{"compound": "amorphous InGaZnO4 of low density (5.24 g/cm³)", "system": "O atom (bonded to 2 In and 1 Zn; 3.29 Å from the defect) at interstitial H (charge -1; as a hydroxyl; nearest metals Zn at 2.5 Å, In at 2.5 Å, In at 2.6 Å, Zn at 2.6 Å and In at 3.6 Å)", "method": "r²SCAN", "remark": "such values missed their lab check; a learned potential made the glass; metals trap two of the electrons, and in HSE06 such forms are almost never as stable as charge +1; includes a lasting rearrangement of the glass", "electric quadrupole coupling constant C_Q of the O-17 nucleus [MHz]": 5.17, "asymmetry η_Q of the quadrupole coupling tensor": 0.21}